Simulation summary

scalar-relativistic r2SCAN run on an isolated pair of neutral Ta and Re atoms, lowest electronic state found, positive if the Re end is positive finished: dipole at 1.6 Å internuclear separation = -0.91 D, dipole at 1.8 Å internuclear separation = -1.11 D, dipole at 2 Å internuclear separation = -1.38 D
r2SCAN+rVV10 run on α-cristobalite SiO₂(101) with single silanols (one OH per surface Si) at 4.9 per nm², reaction O-H* + SiMe3Cl + NMe3 → O-SiMe3* + NMe3·HCl (first ligand exchange), surface supercell of 1.63 nm² finished: Si–O distance for the bond formed in the reaction, in the product = 1.67 angstrom
scalar-relativistic LDA run on two-atom system of uncharged N and Te in free space, collision: head-on, energy: CM frame, electronic state: lowest found (remark: not checked against measurements) finished: classical turning point at 1000 eV = 0.4543 angstrom, classical turning point at 3000 eV = 0.2902 angstrom
ωB97X-D3(BJ) run on gaseous MoFCl3⁻, quartet, anion of: trichlorofluoromolybdenum finished: zero-point energy = 0.132 eV, lowest harmonic wavenumber ν̃_min = 68 cm-1, highest harmonic frequency ω_max = 624 cm-1
r2SCAN run on 4H-silicon carbide (space group P6₃mc, no. 186), Oᵢ-Nᵢ complex, 4H polytype, charge +1, Cs symmetry, local vibrational mode: the 2nd highest of 5 found about its light atoms finished: harmonic wavenumber shift Δν for ¹⁵N-for-¹⁴N substitution at the defect's nitrogen atom = -6.7 cm-1, isotopic shift in harmonic frequency when the defect's ¹⁶O is replaced by ¹⁸O = -13.2 cm-1, isotopic shift Δω in the harmonic approximation (¹³C relative to ¹²C at a site 1.45 Å from the O of the defect) = -17.7 cm-1
LDA on r2SCAN+rVV10 geometries run on 8-cation-layer free-standing (100) slab of NaCl-type MgO (Fm-3m), 2×2 surface supercell (35 Å²), each surface carrying 1 additional O as peroxo species (remark: not checked against measurements) finished: surface energy γ (mean of both faces, relative to the crystal and free O2 at 0 K) = 1.4 J m-2, energy relative to the bulk rock salt (Fm-3m) phase and free O2 at 0 K = 193.9 meV per cation, E_ads per O bound as peroxide (vs. bare film + O₂, negative if favorable) = 0.490 eV, size of the vacuum-level shift from one face to the other = 0.00 eV
HSE06 run on a Si dangling bond (backed by two Si and one O) near the interface of Al2O3/SiO2 on Si(001), 0.6 Å into the Si from interface 1, the upper (001) face of Si against SiO2 (remark: one site in one model; this method failed its lab check) finished: ε(0/-1) − E_VBM, Si = 1.13 eV, thermodynamic transition level (0/-1), energy below the conduction band minimum of Si = -0.01 eV, 0/-1 trap level above the valence band edge of amorphous SiO₂ = 4.94 eV, trap level (0/-1) below EC of a-SiO₂ = 2.53 eV, 0/-1 trap level above the valence band edge of amorphous Al₂O₃ = 4.55 eV, trap level (0/-1) below EC of a-Al₂O₃ = 0.89 eV
LAK on r2SCAN geometries run on amorphous ternary oxide containing indium and gallium in a mole ratio of 2 to 1, In atom (bonded to 6 O and 1 H; to 6 O without the defect; 2.30 Å from the defect) at an O vacancy holding two H (charge 0; as two H on metals; the missing O was bonded to 4 In; nearest metals In at 2.1 Å, In at 2.2 Å, In at 2.6 Å, In at 2.6 Å and In at 3.5 Å) (remark: such values missed their lab check, which had only other elements; a learned potential made the glass) finished: quadrupole coupling constant C_Q of ¹¹⁵In = -263 MHz
r2SCAN run on amorphous In-Ga-Zn oxide (In:Ga:Zn = 3:1:2), In atom (bonded to 5 O; 3.20 Å from the defect) at interstitial H (charge -1; as a hydroxyl; nearest metals In at 2.4 Å, In at 2.5 Å, Ga at 2.6 Å, Zn at 2.7 Å and Zn at 2.8 Å) (remark: such values missed their lab check, which had only other elements; a learned potential made the glass; metals trap two of the electrons, and in HSE06 such forms are almost never as stable as charge +1) finished: quadrupole coupling constant C_Q of ¹¹⁵In = -175 MHz, η (EFG) = 0.81
RPBE//rev-vdW-DF2 run on the reaction AlH(CH3)2F* → AlH(CH3)2* + F* on Al/Rh-terminated RhAl(110) (remark: a pose with a barely broken bond is lower) finished: reaction barrier measured from the adsorbed reactant = 0.76 eV
scalar-relativistic MP2 run on two-atom system of uncharged Na and K in free space, zero of energy at infinitely separated atoms, lowest electronic state obtained (remark: not checked against measurements) finished: energy relative to the separated atoms at R = 2.6 Å = 0.062 eV, energy relative to the separated atoms at R = 2.8 Å = -0.182 eV
HSE06 (relaxed in HSE06) run on an O vacancy in amorphous In-Ga oxide (In:Ga = 1:2), 180-atom sample no. 3 (remark: a learned potential made the glass; not checked against measurements; the RPA puts such levels lower in energy) finished: Ec − E(+2/0), lowest-energy site for each charge state = -0.11 eV
PBEsol run on pseudomorphic Re film on the bare cubic TaN(100) surface (remark: the same calculation in r2SCAN+rVV10 missed its lab check on wetting; depends on the slab's thickness, as the crystal is unstable; a layer relaxed to another structure in this method; includes a change of the substrate itself; a form with a torn or sheared substrate is lower; a soft, vacancy-free slab, unlike the real crystal; the slab's layers can slide, which moves energies by 0.2 eV) finished: film growth energy per atom for monolayer 2, referenced to the relaxed bulk metal = -0.43 eV
transition-state theory on HSE06-D3(BJ)//r2SCAN+rVV10 run on amorphous HfO2 with 6.7 OH per nm², reaction O-H* + Ru(EtCp)2 → O-Ru(EtCp)* + EtCpH (Ru(EtCp)2 = bis(ethylcyclopentadienyl)ruthenium) at a full inhibitor layer of ethanol (bound by EtOH + OH* → C2H5O* + H2O; 5.9 per nm²), 1.19 nm² cell, gas at 10 Pa (remark: not checked against measurements; from a constrained structure, not a true saddle; one patch of a glass that a learned potential made; the final products' energy is unknown; with estimated vibrations) finished: log10 of the net rate per site in s⁻¹ at 150 °C, ignoring competing reactions = -78.4, log10 of the net rate per site in s⁻¹ at 250 °C, ignoring competing reactions = -63.8, log10 of the net rate per site in s⁻¹ at 350 °C, ignoring competing reactions = -53.8
optB86b-vdW on r2SCAN geometries run on Ta₂AlC (space group P6₃/mmc, no. 194), migration of the Al vacancy, self-diffusion (remark: not checked against measurements; activation energies built on it missed their lab check) finished: migration energy in the (001) plane = 0.65 eV
r2SCAN on HSE06 geometries run on w-aluminum nitride, As_N defect, charge +3, spin 1/2, about C1 symmetry, nucleus: As with 1 N at 1.97 Å and 4 Al at 2.28 to 2.53 Å, part of the defect and with the most spin finished: quadrupole coupling constant e²qQ/h of ⁷⁵As = -365 MHz, atomic spin population (Voronoi partitioning) = 0.482 electrons
r2SCAN run on tetragonal Nb₅Ge₃, cell and coordinates from the r²SCAN meta-GGA finished: average Fermi velocity = 3.62 ×10⁵ m/s
r2SCAN + Boltzmann transport with a constant relaxation time run on Pd7P3 (space group R-3), r2SCAN structure (remark: this method missed its lab check on Hall coefficients for a constant mean free path; the mean Hall coefficient's sign depends on the scattering that is assumed) finished: initial slope dρ_H/dB of the ordinary Hall resistivity for B ∥ a at 295 K (negative if electron-like) = -5.18 ×10⁻¹⁰ m³/C, low-field ordinary RH (295 K, H ∥ c) = -2.94 ×10⁻¹⁰ m³/C, low-field ordinary Hall constant at 295 K, averaged over field directions (positive if hole-like) = -4.43 ×10⁻¹⁰ m³/C
ωB97M-V without VV10//ωB97X-D3(BJ) run on gaseous Si(SiMe3)F3, name: trifluoro(trimethylsilyl)silane finished: permanent dipole moment = 3.47 D
r2SCAN run on NbAs (space group I41md), free-standing 0.59 nm thick (001) film, 4 atomic layers, unlike faces with the top one Nb-terminated, with 8.3 H atoms/nm² adsorbed in an ordered layer on the top face, 300 K, current along the less conductive in-plane <100> axis (remark: not checked against measurements; magnetic here, unlike the bulk, perhaps spuriously; functionals differ widely on its moments; very sensitive to the Fermi level) finished: ballistic conductance per width G/W at -0.2 eV relative to the Fermi level = 3.42 G₀/nm, ballistic conductance per width G/W at -0.1 eV relative to the Fermi level = 3.01 G₀/nm, ballistic conductance per width G/W at +0.1 eV relative to the Fermi level = 1.60 G₀/nm, ballistic conductance per width G/W at +0.2 eV relative to the Fermi level = 2.09 G₀/nm
r2SCAN+rVV10 run on AlMe2Cl adsorbed on bare tetragonal SrTiO3(001), TiO2-ended, adsorbed without dissociation, 0.83/nm² (remark: partly dissociated, with a bond stretched by over 18%; the real surface's reconstruction is left out; at best metastable, as a reacted form is lower in r2SCAN+rVV10) finished: net QTAIM charge of the adsorbate = 0.47 e, vacuum energy level shift on adsorption = 0.43 eV
r2SCAN+rVV10 run on 180° domain wall on the (101̄0) plane in wurtzite Al₀.₅₀₀Mg₀.₂₅₀Ti₀.₂₅₀N, IDB* boundary (zigzag), random-alloy model with 216 sites, one configuration only finished: average aluminum bond length within a domain = 1.903 angstrom, average magnesium bond length within a domain = 2.061 angstrom, average titanium bond length within a domain = 1.931 angstrom, mean bond length of Al at the wall = 1.900 angstrom, mean bond length of Mg at the wall = 2.073 angstrom, mean bond length of Ti at the wall = 1.938 angstrom
r2SCAN+rVV10//rev-vdW-DF2 run on the reaction SiF2I* → SiF2* + I* on Si-terminated C49-TiSi2(021) (axes a < c < b) (remark: the same calculation in rev-vdW-DF2 missed its lab check; a pose with a barely broken bond is lower; the surface itself rearranges; an earlier saddle may be higher) finished: reaction barrier measured from the adsorbed reactant = 0.06 eV
ωB97M-V//r2SCAN+rVV10 run on MoO₂Cl₂/hydroxylated wz-ZnO(0001) with a bridging OH coverage of 5.6 nm⁻², adsorbed without dissociation, 0.92/nm² (remark: not checked against measurements; partly dissociated, with a bond stretched by over 18%; the slab has an unscreened polarization field; a bond of the surface opens) finished: E_ads (negative for stable adsorption) = -3.56 eV